{"formula": "VTaSiC₃", "sg": "P3m1, trigonal", "case": "ε_[11̄00] = +0.5%, uniaxial", "xc": "optB88-vdW", "DOS near EF (about ±0.2 eV) [states/eV per atom]": 0.471}